First-principles data

PBE gives YSc6InN8 [Pmm2] a first-shell Sc bond distance (max.) of 2.345 angstrom.
PBEsol gives C$_{2}$Rh$_{6}$ScSe$_{2}$ [#6] (+3% biaxial strain in the (010) plane) a first-shell Sc bond distance (max.) of 2.532 angstrom and an out-of-plane strain normal to (010) of -3.586 %.
PBE predicts that GaAlIn2Sc2N6 [#6] (biaxial ε∥ = +1%, (010) plane) has a first-shell Sc bond distance (max.) of 2.388 angstrom and an out-of-plane strain normal to (010) of -0.502 %.
PBEsol gives GeSc$_{2}$Se$_{2}$Te$_{2}$ [#44] (+0.5% uniaxial strain along [010]) a first-shell Sc bond distance (max.) of 2.910 angstrom and an average lateral strain of -0.049 %.
r2SCAN predicts that AlN$_{3}$ScY [#44] (+2.4% biaxial strain in the (001) plane) has a first-shell Sc bond distance (max.) of 2.393 angstrom and an out-of-plane strain normal to (001) of -0.993 %.
PBEsol gives orthorhombic perovskite LaO$_{3}$Sc (-1% biaxial strain in the (001) plane) a first-shell Sc bond distance (max.) of 2.099 angstrom and an out-of-plane strain normal to (001) of 0.845 %.
PBE gives YScSi2O7 [C2] (+1% biaxial strain in the (001) plane) a first-shell Sc bond distance (max.) of 2.161 angstrom and an out-of-plane strain normal to (001) of -1.036 %.
PBEsol gives O$_{7}$Sc$_{3}$Ta [#20] (+1.6% biaxial strain in the (010) plane) a first-shell Sc bond distance (max.) of 2.408 angstrom and an out-of-plane strain normal to (010) of -0.862 %.